* HfAuIn (F-43m): DFT-PBE density ρ 11.97 g/cm³, cohesive energy per atom 4.32 eV per atom
* Ca4Ga3 (P4/mmm): DFT-r2SCAN mean atomic volume 27.9 Å³ per atom
* ZnMn4O5 (I-4m2): r2SCAN+U largest local moment 4.00 μ_B, magnetization 0.00 T, E(lowest non-FM order) − E(FM) -161 meV per magnetic atom
* Ca4Pt5Au3 (P2/m): DFT-r2SCAN magnetization M 0.00 μB/atom
* Si2H6BrCl (Cm): r2SCAN+D4 calculated band gap 5.56 eV
* TlPF6 (R-3m): r2SCAN+rVV10 density ρ 5.14 g/cm³, ΔE vs. competing phases 5 meV/atom, cohesive energy per atom 4.13 eV per atom; vs measured: TlPF6 (cubic, Fm-3m): density = 4.6 g/cm³
* RbKMn2As2 (P4mm): DFT-r2SCAN ΔEf -0.67 eV per atom
* ZrIrGa (P-62m): DFT-PBE shear modulus G 50.6 GPa, Young's modulus of elasticity 138 GPa